harmonic transition-state theory on RPBE//rev-vdW-DF2 run on reaction Ru(acac)2(CO)2* → Ru(acac)2(CO)* + CO* on Ru(0001) precovered with 7.5 H per nm², 1.59 nm² cell, acac: acetylacetonate (remark: any barrier to entering the layer is left out; may be too fast, as any rise to the separated fragments isn't counted) finished: log10 of the probability of reaction per impinging gas molecule at 300 °C, provided the layer does not block it = -17.8
r²SCAN with HSE06 band edges run on cubic Y2O3 (Ia-3), substitutional As impurity at the Y site (As_Y), lattice site of multiplicity 8 and Wyckoff letter a, bonded to 6 O, bond lengths averaging 2.28 Å (remark: the host's gap may be too narrow) finished: ε(+2/0) − Ev = 2.48 eV, Ec − ε(+2/0) = 3.17 eV, ε(0/-2) − Ev = 4.38 eV, Ec − ε(0/-2) = 1.28 eV
PBEsol ΔSCF on r²SCAN+rVV10 geometries run on pristine β-Si3N4(0001), C atom (in C4H11NSi; bonded to 3 H and Si) of reacted SiMe3(NMe2) (split into C4H11NSi (on N and Si), H (on N) and CH3 (on Si)), areal coverage of 0.67 per square nanometer (remark: its lab check passed, but had no case like this; the surface is metastable, as it has a lower form; other products may be lower) finished: C 1s XPS binding energy referred to the vacuum level of the surface before adsorption and calibrated to a single measured peak = 290.38 eV
r²SCAN+rVV10 on r²SCAN geometries run on Mo atom dissolved interstitially in amorphous Si4O5N2, charge: +1, configurational average over supercells (remark: not checked against measurements; a learned potential made the glass; a saddle is unconfirmed; an electronic state is unsure) finished: energy barrier to migrate 10 Å from the most stable site = 2.45 eV
r²SCAN on r²SCAN+rVV10 geometries run on hydroxylated wz-ZnO(0001) (5.6 μ-OH nm⁻²), Cl atom (bonded to 2 Zn of the surface; one of 2 alike) of reacted BCl3 (split into BCl (on O) and 2 × Cl (on Zn)), areal coverage of 0.92 per square nanometer (remark: the slab has an unscreened polarization field; other products may be lower) finished: net Bader charge of the chlorine atom in the ground state = -0.67 e, Cl Bader charge (core-hole state, incl. hole charge) = 0.02 e, core-hole-induced increase in the adsorbate's Bader electron count (overestimates CT) = 0.27, CLS_max − CLS_min for Cl 2p3/2 over like atoms (initial state) = 0.14 eV
binary-encounter-Bethe (BEB) theory on Hartree-Fock orbitals with an ωB97M-V threshold run on gaseous SiH3(iPr-amd), name: (N,N'-diisopropylacetamidinato)silane (remark: not checked against measurements) finished: Maxwellian EII rate coefficient at kT_e = 2 eV = 6.5e-16 m³/s, Maxwellian EII rate coefficient at kT_e = 3 eV = 4.9e-15 m³/s, Maxwellian EII rate coefficient at kT_e = 5 eV = 3.3e-14 m³/s, Maxwellian EII rate coefficient at kT_e = 10 eV = 1.8e-13 m³/s
B2GP-PLYP-D3(BJ)//ωB97X-D3(BJ) run on gas-phase dissociative ionization e⁻ + AlH2(vinyl) → AlH2⁺ + C2H3 + 2 e⁻ (remark: not checked against measurements) finished: thermochemical threshold Eth(0 K) = 10.94 eV
r²SCAN+rVV10 run on tetragonal (P42/nmc) ZrO2 with Mg on 6.25% of the cation sites and compensating vacancies on 3.12% of the O sites, clamped to the polar phase's (001) plane at 0% biaxial strain, in its own lowest orientation, one quasi-random Zr30Mg2O62 cell (remark: not checked against measurements; the tetragonal cell is distorted, and is tetragonal only on average) finished: shortest pseudocubic lattice parameter = 5.067 Å, second-longest pseudocubic lattice parameter = 5.073 Å, longest pseudocubic lattice parameter = 5.239 Å
rev-vdW-DF2 run on the reaction NbF5(g) + 5/3 SiH3CH3(g) → Nb(s) + 5/3 SiF3CH3(g) + 5/2 H2(g) (remark: this method missed its lab check, putting depositions too far uphill) finished: ΔEel for the reaction = -2.14 eV, ΔG_rxn (200 °C, each gas at 1 bar) = -2.84 eV, ΔG_rxn (300 °C, each gas at 1 bar) = -2.97 eV, ΔG_rxn (400 °C, each gas at 1 bar) = -3.11 eV
HSE06 on r²SCAN geometries run on amorphous In-Ga-Zn oxide (In:Ga:Zn = 4:2:3), O atom (bonded to 1 In and 2 Ga; 3.87 Å from the defect) at interstitial H (charge -1; as a hydroxyl; nearest metals In at 2.3 Å, In at 2.5 Å, Zn at 2.5 Å, In at 2.6 Å and In at 2.8 Å) (remark: such values missed their lab check; a learned potential made the glass; metals trap two of the electrons, and in HSE06 such forms are almost never as stable as charge +1) finished: ¹⁷O quadrupolar coupling constant C_Q = 5.53 MHz
rev-vdW-DF2 run on HCO adsorbed on Mo(110) precovered with 5.3 Br per nm², 1.12 nm² cell (remark: this method missed its lab check on clean surfaces; the layer rearranges into a higher form than its reference, and a lower one may exist) finished: formation energy E_f with respect to gaseous CH4, H2O and H2 = 0.60 eV, E_ads − E_ads(clean surface), positive if weaker = 0.41 eV
r²SCAN molecular dynamics run on C(0001) (graphite), one impact of a neutral 5 eV Ar atom, 45° off normal, 0 K slab, initial line of flight 2.00 and 1.01 Å from two outermost-layer C atoms (remark: not checked against measurements; one trajectory, not a mean) finished: final polar angle of the scattered Ar atom relative to the surface normal = 58 degrees, scattering angle θ of reflected argon (from the direction of incidence) = 77 degrees